{"formula": "Pd3Se", "sg": "#63", "xc": "r2SCAN", "real part of the relative permittivity at 633 nm": -4.9, "absorptive part ε_2 of the complex permittivity for 633 nm light": 14}
{"formula": "Ca3SiN", "sg": "#221", "xc": "r2SCAN", "real part of the relative permittivity at 633 nm": 3.2, "absorptive part ε_2 of the complex permittivity for 633 nm light": 1.7}
{"formula": "Ag8In2Al", "sg": "#12", "xc": "r2SCAN", "real part of the relative permittivity at 633 nm": -14, "absorptive part ε_2 of the complex permittivity for 633 nm light": 15}
{"formula": "Y2InSe", "sg": "#63", "xc": "r²SCAN+rVV10", "real part of the relative permittivity at 633 nm": 0.08, "absorptive part ε_2 of the complex permittivity for 633 nm light": 9.9}